Crystal  Space group  Method  Shear modulus μ [GPa]  Modulus of elasticity in tension [GPa]  Poisson coefficient  Crystal density [g/cm3]  Bulk modulus −V(∂P/∂V) [GPa]  A^U  lab value
FePd2Cu  I4/mmm  r2SCAN meta-GGA  67.9  181  0.33  10.2  180  1.5  -
orthorhombic Ba3GaS4Cl  Pnma  r2SCAN+rVV10  22.2  57.3  0.29  4.34  45.1  0.17  -
tetragonal Mg2In9Sn  P4/mmm  r2SCAN meta-GGA  8.1  22.8  0.42  6.62  44.9  0.40  -
cubic CuAuZnAl  F-43m  r2SCAN meta-GGA  27.3  76.9  0.41  10.2  140  28  -
rhombohedral ScHfPTe  R3m  r2SCAN meta-GGA  56.5  141  0.25  7.44  95.0  0.30  -
La2Pt8Ge  Amm2  r2SCAN meta-GGA  58.0  156  0.35  15.2  171  0.18  -
monoclinic CsBa2SnS4Cl  P21/c  r2SCAN+rVV10  14.6  38.2  0.31  4.15  32.8  0.32  CsBa2SnS4Cl (β, tetragonal): density 4.438 g/cm³ (X-ray density)
orthorhombic Ca5Ga2As6  Pbam  r2SCAN meta-GGA  37.4  91.3  0.22  4.22  54.2  0.11  density 4.218 g/cm³ (orthorhombic, X-ray density)
orthorhombic BiAl2SbO8  Cmmm  r2SCAN meta-GGA  117  297  0.27  6.66  208  1.3  -
Ti3Ir2Pd  P4/mmm  r2SCAN meta-GGA  76.8  205  0.33  11.6  206  0.43  -
Ta2NiPt  P4mm  r2SCAN meta-GGA  92.7  246  0.33  16.5  240  0.75  -
orthorhombic La2RuPd  Amm2  r2SCAN meta-GGA  18.1  49.8  0.38  8.25  66.9  1.5  -
hexagonal Ti4GaSn  P-6m2  r2SCAN meta-GGA  69.5  175  0.26  6.12  119  0.31  -
orthorhombic Ca2IrPtSn4  Amm2  r2SCAN meta-GGA  37.8  97.4  0.29  8.65  73.7  0.99  -
cubic Nb6RuAl  Pm-3  r2SCAN meta-GGA  84.9  222  0.31  8.30  194  0.50  -
triclinic BaSr2CrF8  P-1  r2SCAN+U  25.2  64.6  0.28  4.34  49.1  0.23  -
triclinic Gd2Si2O7  P-1  r2SCAN meta-GGA  51.5  137  0.33  5.91  135  1.2  density 5820 kg/m³ (293 K)
Li3CeBi2  P-3m1  r2SCAN meta-GGA  28.8  69.4  0.20  6.62  38.9  1.1  -
monoclinic BiCuO3  P21/c  r2SCAN meta-GGA  32.6  79.5  0.22  7.82  45.7  0.75  -
orthorhombic LaRh5Si2  Immm  r2SCAN meta-GGA  66.7  178  0.33  9.17  178  0.59  -
monoclinic Ba2AuZnN  P21/m  r2SCAN+rVV10  10.6  28.2  0.33  7.07  20.7  2.4  -
monoclinic PtSe2O5  C2/c  r2SCAN+rVV10  14.8  37.6  0.27  6.22  27.1  4.3  -
ZrMn6Sn6  P6/mmm  r2SCAN meta-GGA  53.7  128  0.19  7.69  69.6  0.05  -
CrRh6Pd  P4/mmm  r2SCAN meta-GGA  135  341  0.26  11.7  239  0.40  -